{"formula": "monoclinic HfO2", "sg": "P21/c", "case": "interstitial Ag, net spin 0 μB at charge +1 and 1 μB at charge 0", "xc": "DD-r²SCAN", "remark": "one charge is never the lowest (negative U); from an extrapolated curve; such values missed their lab check", "energy released on relaxing charge state 0 from the equilibrium geometry of charge state +1 to its own [eV]": 0.96, "Huang–Rhys factor on the q = 0 potential energy surface, starting from the q = +1 structure": 26}
{"formula": "α-Al₂O₃", "case": "interstitial Au, μ_tot(q = +5) = 0 μB, μ_tot(q = +4) = 1 μB", "xc": "DFT (r2SCAN)", "remark": "the same atoms are lower as another defect; one charge is never the lowest (negative U); an unsure charge correction; one charge would lose its carrier to a band; from an extrapolated curve; such values missed their lab check", "energy released on relaxing charge state +5 from the equilibrium geometry of charge state +4 to its own [eV]": 1.14, "Huang–Rhys factor on the q = +5 potential energy surface, starting from the q = +4 structure": 16}